Calculated properties

## orthorhombic Ba2Bi2O7 (space group No. 74)
MS-B86bl results
calculated direct band gap: 0.770 eV

## monoclinic Sn7S2Se2Te3 (space group No. 12), uniaxial [100] strain of -3%
PET-OMAD-S (machine-learned potential) results
volume: 27.0 Å3/atom

## rhombohedral Hf3In2 (space group No. 166), at a pressure of 0.5 GPa
SevenNet-0 (machine-learned potential) results
volume: 21.9 Å3/atom

## cubic In7Te (space group No. 225)
r2SCAN results
formation energy from the elements: -0.02 eV/atom

## tetragonal RbMgLiTe2 (space group No. 119)
PET-MAD-S 1.6 (machine-learned potential) results
wavenumber of the lowest-lying optical phonon at the Brillouin zone centre (negative if imaginary): 50.56 cm⁻¹

## tetragonal TiPt9Cu2 (space group No. 139), I4/mmm ordering, 67% unlike pairs
PBEsol results
volume: 14.4 Å3/atom

## orthorhombic BaCu2Se2, under biaxial strain of +3% in the (001) plane, other dimensions fixed
PBEsol results
electron effective mass: 0.11 m_e

## monoclinic Cd2HgS2Te (space group No. 8), at a pressure of 3 GPa
LDA results
calculated energy gap: 0.23 eV

## Mo5Mn3 (space group P4/mmm)
r2SCAN results
remark: doubtful
density: 8.999 g/cm³
mean nearest-neighbour distance: 2.652 Å
lattice parameter a: 3.127 Å
lattice parameter c: 12.16 Å
average distance from the Mo site to the atoms in its nearest-neighbour shell: 2.838 Å

## tetragonal Hf4Ru3Zn (space group No. 123)
HSE03+SOC results
near-Fermi-level density of states (DOS, window half-width ≈ 0.2 eV): 0.156 states/eV per atom

## orthorhombic IrCu2Al4 (space group No. 65), at a pressure of 6 GPa
r2SCAN results
longest center-to-vertex distance in the Cu coordination polyhedron: 3.011 Å
volume strain ε_V: -3.650 %

## tetragonal Rb2FeF5 (space group No. 123), uniaxial [001] strain of -3%
HSE06 results
highest spin magnetic moment among all atomic sites: 4.311 μB
strain energy E_s: 5.723 meV/atom
applied uniaxial stress (σ > 0 for tension): -3.079 GPa
expt.: unstrained Rb2FeF5 (Pnma): ordered moment 3.5 μB (for Fe, 0 K, neutron diffraction)